Simulation summary

orthorhombic Ag$_3$PS$_4$ (No. 31), point defect H$_{\mathrm{i}}$, at the defect's most favorable μ limit / r²SCAN with HSE06 band edges / E$_f$(q = +1, E$_F$ = E$_{VBM}$): 0.44 eV / E$_f$(q = 0, E$_F$ = E$_{VBM}$): 2.06 eV / E$_f$(q = -1, E$_F$ = E$_{VBM}$): 3.23 eV
Nb8Mn (I4/mmm), neutral Mn vacancy, Mn-rich / r2SCAN meta-GGA / formation energy without structural relaxation: 2.61 eV / Δμ$_{tot}$: -1 μB
full-Heusler SnTiRu$_2$, point defect B$_{\mathrm{Sn}}$, at the defect's most favorable μ limit / r²SCAN with HSE06 band edges / E$_f$(q = 0, E$_F$ = E$_{VBM}$): 1.90 eV / E$_f$(q = -1, E$_F$ = E$_{VBM}$): 1.90 eV
(101)-oriented tetragonal Bi$_2$Sr$_5$O$_2$ surface (No. 123), top layer half a plane of Bi, then Sr / r²SCAN+rVV10 / specific surface energy: 0.8 J m-2
Ag2ZnSnTe4 (I-4), N on Te's site / DD-RSH-CAM / (−1/0) defect level above the top of the valence band: 0.04 eV / (−1/0) defect level below the bottom of the conduction band: 1.04 eV
(100)-oriented monoclinic SnN$_2$Se$_2$ surface (No. 12), top layer Se, then N, from the bulk band edges / HSE06 hybrid DFT / E$_{vac}$ − E$_{CBM}$: 5.3 eV
B$_{0.929}$Sb$_{0.071}$N (No. 11), randomly substituted solid solution / r²SCAN+rVV10 (remark: The cell didn't keep the structure that is given, since its atoms moved up to 1.6 Å from their sites, the atoms of one kind of site moved 0.34 Å together and it was strained by 21%, so its values are those of a distorted form) / heat of mixing: 26.4 meV per atom / alloy interaction parameter: 0.797 eV per shared site / theoretical density: 2.46 g/cm3 / excess volume relative to Vegard's law: 24.4 %
orthorhombic VPbO$_3$Cl (No. 62) / HSE06 hybrid DFT / theoretical band gap energy E$_g$ of the free-standing monolayer: 3.50 eV